Task: estimate the PBEsol result for the (100) surface of Mg2C3 (Pnnm) (15.8 Å film).
Answer: ionization energy 4.9 eV